tetragonal Ca5 Ga1 Zn4(101) surface (space group P4/mmm, tetragonal), 3.5 Å film
functional: SG4
work function Φ: 2.98 eV